Calculated properties

- V_O near the SiO$_2$/Si$_{0.75}$Ge$_{0.25}$(110) interface, Si$_{0.75}$Ge$_{0.25}$ strained to Si, 2.4 Å from interface 1 on the amorphous SiO$_2$ side, site bound to 2 Si, Fermi energy at the Si$_{0.75}$Ge$_{0.25}$ valence band edge, chemical potential from molecular O$_2$: HSE06 hybrid DFT (remark: one site in one model; not checked against measurements) formation energy of the defect with charge q = +1 8.08 eV, formation energy of the defect with charge q = 0 5.49 eV
- V_O near the orthorhombic HfO$_2$(100)/amorphous SiO$_2$ interface, 3.0 Å into the orthorhombic HfO2 from interface 2, at a site bonded to 4 Hf, Fermi level at the VBM of orthorhombic HfO2, against O2 molecules: r2SCAN meta-GGA (remark: one site in one model; not checked against measurements) formation energy of the defect with charge q = +1 3.27 eV, formation energy of the defect with charge q = 0 6.54 eV, formation energy of the defect with charge q = -1 11.05 eV, formation energy of the defect with charge q = -2 15.32 eV
- RuH$_2$(PF$_3$)(ads) on RuAl(110) with Al/Ru termination: optB88-vdW//rev-vdW-DF2 (remark: the same calculation in rev-vdW-DF2 missed its lab check; a ligand is bound by another atom than usual; some starts fell apart, so it may be short-lived) E$_{form}$ using solid Ru and HF, PH$_3$ and H$_2$ gases as references -2.69 eV
- one incorporated water molecule, molecular or as an OH pair, in amorphous In-Ga-O with atomic ratio In:Ga = 1:5, at a site beside a void where it rests at charge 0 as two hydroxyls, with O bonded to Ga at 1.94 Å, In at 2.18 Å, In at 2.62 Å, and O bonded to Ga at 2.06 Å, In at 2.15 Å, Fermi level at the conduction band minimum, against water vapour: DD-PBE0 (remark: a learned potential made the glass; not checked against measurements, and a related check on crystals missed; without dispersion; one site in one model; includes a lasting rearrangement of the glass) formation energy at charge 0 -0.60 eV
- interstitial O in amorphous In-Ga-Zn oxide (In:Ga:Zn = 5:1:6), at a site where it rests at charge 0 as a peroxide ion, with O bonded to Zn at 1.97 Å, Zn at 1.99 Å, and O bonded to In at 2.15 Å, In at 2.24 Å, Fermi level at the conduction band minimum, against ½O2: HSE06 (relaxed in HSE06) (remark: a learned potential made the glass; not checked against measurements, and a related check on crystals missed; one site in one model; includes a lasting rearrangement of the glass) formation energy at charge -2 -0.40 eV
- SiH$_2$N(CH$_3$)$_2$(ads) on the mixed Mo–Si termination of tetragonal MoSi$_2$(110): optB88-vdW//rev-vdW-DF2 (remark: the same calculation in rev-vdW-DF2 missed its lab check) formation energy relative to CH$_4$(g), NH$_3$(g), SiH$_4$(g) and H$_2$(g) -0.01 eV
- RuF on Ru/Si-terminated RuSi(110) (CsCl type) with 4.1 F/nm² precoverage, surface cell area 0.97 nm²: r2SCAN+rVV10//rev-vdW-DF2 (remark: the same calculation in rev-vdW-DF2 missed its lab check on clean surfaces) formation energy w.r.t. Ru(s) + HF(g) + H$_2$(g) 0.56 eV, ΔE$_{ads}$ relative to the clean surface (positive = weaker adsorption) -0.21 eV
- N_O defect near the interface of SiO$_2$ with the polar faces of Al$_{0.25}$Ga$_{0.75}$N, 1.1 Å into the amorphous SiO2 from interface 1, the metal face, (0001), of Al0.25Ga0.75N against SiO2, at a site bonded to 1 Al + 1 Si, Fermi level at the VBM of Al0.25Ga0.75N, against N2 molecules and O2 molecules: HSE06 hybrid DFT (remark: one site in one model; not checked against measurements) formation energy of the defect with charge q = +3 3.34 eV, formation energy of the defect with charge q = +2 3.15 eV, formation energy of the defect with charge q = +1 3.78 eV, formation energy of the defect with charge q = 0 5.45 eV, formation energy of the defect with charge q = -1 8.09 eV
- HCO adsorbed on Ru(10-15) precovered with 1.2 dmbd per nm², 1.69 nm² cell, dmbd: 2,3-dimethylbutadiene: RPBE//rev-vdW-DF2 (remark: the same calculation in rev-vdW-DF2 missed its lab check on clean surfaces) formation energy taking CH$_4$(g), H$_2$O(g) and H$_2$(g) as reference states 1.51 eV
- H interstitial near the amorphous La$_2$O$_3$/amorphous HfO$_2$ interface, depth of 1.2 Å in amorphous La$_2$O$_3$ from interface 1, 1 O neighbor(s) in charge state +1, 3 La neighbor(s) in charge state -1, E$_F$ = E$_{VBM}$ of a-La$_2$O$_3$, referenced to molecular H$_2$: r2SCAN meta-GGA (remark: one site in one model; not converged with the cell's size; not checked against measurements) formation energy of the defect with charge q = -1 2.16 eV
- atomic Rh adsorbed on Al/Rh-terminated RhAl(110) precovered with 4.0 Al(CH3) per nm², 1.01 nm² cell: r2SCAN+rVV10//rev-vdW-DF2 (remark: the same calculation in rev-vdW-DF2 missed its lab check on clean surfaces) formation energy relative to Rh(s) -0.47 eV, ΔE$_{ads}$ relative to the clean surface (positive = weaker adsorption) -1.54 eV
- C interstitial near the amorphous Al$_2$O$_3$/amorphous InGaZn$_4$O$_7$ interface, 5.5 Å into the amorphous Al2O3 from interface 2, bonded to 1 Al + 2 O at charge +2, Fermi level at the VBM of amorphous InGaZn4O7, against graphite: HISS (remark: one site in one model; not converged with the cell's size; not checked against measurements) formation energy of the defect with charge q = +2 -3.83 eV